crystal	space group	system	functional	calculated lowest direct band-gap energy E<sub>dir</sub> [eV]
potassium cuprate(III) (KCuO<sub>2</sub>)	-	slab model of the (100) surface, thickness ~9 Å, Cs replacing the outermost K atoms	HISS	3.825
(100) SnGe<sub>2</sub> surface	I-4m2	8.4 Å film with H-terminated surfaces	HSE06	1.029